First-principles data

When Ga2O3 in R3m, no. 160 is calculated with r²SCAN, the density is 6.110 g/cm³, the mean distance to the nearest neighbour is 1.941 Å, the lattice constant a is 3.141 Å, the lattice constant c is 17.89 Å and the shortest distance from Ga to another atom is 1.814 Å. Experiment gives Ga2O3 (α, R-3c) a density of 6.44 g/cm³ (X-ray density).